DFT results

We ran DFT-HSE06 on Ag₃Ni₄ in No. 139 (remark: doubtful: it includes the strain energy of another functional's geometry) and found that its formation energy is 0.12 eV per atom.

When ordered AlP₀.₅As₀.₂₅Sb₀.₂₅ in No. 156 is calculated with PET-OMat-S (machine-learned potential), the formation energy is -0.41 eV per atom.

When MnSe₄Ti in No. 12 is calculated with DFT-HSE06 (remark: doubtful: it includes the strain energy of another functional's geometry), the formation energy is -0.87 eV per atom.

When Ge₃NbO₈ in No. 65 is calculated with DFT-PBEsol, the formation energy is -1.56 eV per atom.

We ran PET-OMat-S (machine-learned potential) on CdSe₇Zn₆ in No. 160 and found that its formation energy is -0.69 eV per atom.

We ran PET-OMAD-S (machine-learned potential) on NbMo in C2/m and found that its formation energy is -0.09 eV per atom.

We ran DFT-HSE06 on Pb₂Se₃ in No. 15 (remark: doubtful: it includes the strain energy of another functional's geometry) and found that its formation energy is -0.38 eV per atom.

We ran SG4 on Al₄As₄Ga₃Sb₃ in No. 160 (remark: doubtful: it includes the strain energy of another functional's geometry) and found that its formation energy is -0.19 eV per atom.

When As₄CsN₃O₆ in No. 191 is calculated with r2SCAN+rVV10, the formation energy is -1.07 eV per atom.

When AlCo₂Cu₂Ir in No. 44 is calculated with DFT (LDA) (remark: doubtful: it includes the strain energy of another functional's geometry), the formation energy is 0.04 eV per atom.

In experiments on TaS2 (phase not stated), the formation enthalpy is -354 kJ/mol (298.15 K). We ran RPA@r2SCAN on tantalum disulphide in No. 136 and found that its formation energy is -1.07 eV per atom.

We ran DFT-HSE06 on AlBa₆BiSb in No. 174 (remark: doubtful: it includes the strain energy of another functional's geometry) and found that its formation energy is -0.69 eV per atom.

We ran r2SCAN+rVV10 on Hf6NiBi2 in P-62m and found that its formation energy is -0.33 eV per atom.

We ran DFT-PBEsol on CoNi2CuSn4 in P3m1 and found that its formation energy is -0.18 eV per atom.

When Al₄Ti₃ in No. 139 is calculated with LAK (remark: doubtful: it includes the strain energy of another functional's geometry), the formation energy is -0.23 eV per atom.

When BiGaHf₂Pt₂ in No. 115 is calculated with DFT-PBEsol, the formation energy is -0.80 eV per atom.

We ran DFT (LDA) on MoPd₄Ti in No. 12 (remark: doubtful: it includes the strain energy of another functional's geometry) and found that its formation energy is -0.42 eV per atom.

When Al₅Cu₃IrPt in No. 99 is calculated with DFT-HSE06 (remark: doubtful: it includes the strain energy of another functional's geometry), the formation energy is -0.56 eV per atom.

We ran DFT-HSE06 on ordered In₀.₅Al₀.₅P₀.₇₅Sb₀.₂₅ in No. 160 (remark: doubtful: it includes the strain energy of another functional's geometry) and found that its formation energy is -0.36 eV per atom.

We ran PET-OMat-S+D3(BJ) (machine-learned potential) on Hg4PbSe4Te in Imm2 and found that its formation energy is -0.14 eV per atom.

When CdLi₂O₄Pb in No. 10 is calculated with MACE-MPA-0 (machine-learned potential), the formation energy is -1.44 eV per atom.

When Al₅CoRh₄ in No. 123 is calculated with DFT-PBEsol, the formation energy is -0.99 eV per atom.

We ran PET-OMat-S (machine-learned potential) on Cs2CaMn2Te4 in C2/m and found that its formation energy is -0.87 eV per atom.

We ran HSE06+D3(BJ) on PoSZr in No. 62 and found that its formation energy is -1.31 eV per atom.